First-principles data

Q: What does r2SCAN+rVV10 give for an α-In₂Se₃-structured AlInSe₂Te monolayer ordered Se-Al-Te-In-Se from its bottom face (reversed form, fourfold metal above, in the cell of the polar form with fourfold metal below) (remark: not checked against measurements)?
A: The Al–Se distance, CN(Al) = 6 is 2.57 angstrom, the Al–Te distance, CN(Al) = 6 is 2.86 angstrom, the In–Se distance, CN(In) = 4 is 2.63 angstrom and the In–Te distance, CN(In) = 4 is 2.72 angstrom.

Q: What does r2SCAN+rVV10 give for monolayer Al₂SeTe₂ in the α-In₂Se₃ structure with atomic sequence Se–Al–Te–Al–Te from bottom to top (reversed form, fourfold metal above, in the cell of the polar form with fourfold metal below) (remark: not checked against measurements)?
A: The Al–Se distance, CN(Al) = 6 is 2.56 angstrom, the Al–Te distance, CN(Al) = 6 is 2.87 angstrom, the shortest Al–Te interatomic distance for Al with 4 neighbours is 2.53 angstrom and the distance from 4-coordinate Al to its farthest Te neighbor is 2.63 angstrom.